Calculated properties

With r2SCAN, we obtain for Ga5PAs4 (space group I-4) a calculated lowest direct bandgap of 1.232 eV. As measured, GaP0.2As0.8 (alloy, F-43m) has a band gap of 1.67 eV (polycrystal, 1e+17 carriers per cm³, 300 K, direct, electroreflectance).